Calculated properties

alpha-cristobalite SiO₂ (101) surface carrying 4.9 × 10¹⁴ single silanols/cm², gain peak (mostly the O-H stretch of hydrogen-bonded OH bonded to Si; the higher in wavenumber of 2 such) in the infrared difference spectrum (after less before, reacting groups only, field normal to the surface, 20 cm-1 line width) of the step Ge-O-H* + HfCl4 → Ge-O-HfCl3* + HCl (earlier: GeCl4 binds at O-H and loses Cl as HCl, then H2O replaces the grafted group's Cl with OH, releasing HCl (three times)), in-plane cell area of 1.6 nm²
functional: r2SCAN+rVV10
remark: such values missed their lab check in r2SCAN+rVV10; the product may have lower forms
harmonic frequency ω: 3565 cm-1